## Co2SnZr2 [Cmmm], (110)-oriented surface, 7.4 Å thin film
DFT-HSE06 results
remark: doubtful: it includes the strain energy of another functional's geometry
surface energy σ: 1.86 J/m^2

## CGe3Si6 [R3m], (11-20)-oriented surface, 5.6 Å thin film
DFT-HSE06 results
remark: doubtful: it includes the strain energy of another functional's geometry
surface energy σ: 1.01 J/m^2

## OsSi3Th [I4mm], (100)-oriented surface, 6.3 Å thin film
DFT-HSE06 results
remark: doubtful: it includes the strain energy of another functional's geometry
surface energy σ: 1.70 J/m^2

## Cr6Ti7 [R-3m], (10-11)-oriented surface, 12.3 Å thin film
DFT-HSE06 results
remark: doubtful: it includes the strain energy of another functional's geometry
surface energy σ: 2.49 J/m^2

## CaFe2Si2 [I4/mmm], (101)-oriented surface, 10.8 Å thin film
rMS-RPBEl results
remark: doubtful: it includes the strain energy of another functional's geometry
surface energy σ: 1.43 J/m^2

## YRhAl4Ge2 [R-3m], (11-20) surface, 10.2 Å film
PET-OMAD-S (machine-learned potential) results
surface energy σ: 1.34 J/m^2

## K2CdCl4 [C2/m], (100) surface, 5.7 Å film
DFT-HSE06 results
surface energy σ: 0.22 J/m^2

## Hf3Ti2N5 [I4/mmm], (001) surface, 11.0 Å film
DFT-PBEsol results
surface energy σ: 1.36 J/m^2